Simulation summary

GGA-PBEsol predicts that SrAuBi (P-6m2) has a formation energy of -0.69 eV/atom.
DFT-LDA gives Ti3Te4 (C2/m) (remark: doubtful: it includes the strain energy of another functional's geometry) a formation energy of -0.75 eV/atom.
SCAN+rVV10 predicts that AmAs (R-3m) (remark: not the ground state; doubtful: it includes the strain energy of another functional's geometry) has a formation energy of -1.22 eV/atom.
DFT-LDA predicts that CsInS2 (R-3m) (remark: doubtful: it includes the strain energy of another functional's geometry) has a formation energy of -1.00 eV/atom.
r²SCAN predicts that InGa3P2As2 (Cm) has a formation energy of -0.45 eV/atom.
Experiment gives MgO2 (Pa-3) a formation enthalpy of -148.9 kcal/mol (298 K). MACE-MPA-0 (machine-learned potential) predicts that MgO2 (Pa-3) has a formation energy of -1.84 eV/atom.
BLYP gives Ga5Al3P8 (Amm2) (remark: doubtful: it includes the strain energy of another functional's geometry) a formation energy of -0.57 eV/atom.
r²SCAN predicts that Cu4CdHgSn2Se4Te4 (Amm2) has a formation energy of -0.30 eV/atom.
r2SCAN+SOC predicts that Ta5Nb3N6 (C2/m) has a formation energy of -1.08 eV/atom.
vdW-DF-C09 gives BiZnPTe (R-3m) (remark: doubtful: it includes the strain energy of another functional's geometry) a formation energy of -0.07 eV/atom.
PET-OMAD-S (machine-learned potential) gives Sn7Si2C3 (P3m1) a formation energy of 0.49 eV/atom.
GGA-PBEsol predicts that BaCo2O3 (Cmmm) has a formation energy of -1.46 eV/atom.
GGA-PBEsol gives KRuS3 (R-3m) a formation energy of -0.62 eV/atom.
HSE gives Hf2WS2Se4 (P3m1) (remark: doubtful: it includes the strain energy of another functional's geometry) a formation energy of -1.09 eV/atom.
r2SCAN+D3(BJ) gives Bi4As4Se8TeS3 (Pm) (remark: doubtful: it includes the strain energy of another functional's geometry) a formation energy of -0.22 eV/atom.
r2SCAN-L predicts that LiIn7 (Fm-3m) (remark: doubtful: it includes the strain energy of another functional's geometry) has a formation energy of -0.06 eV/atom.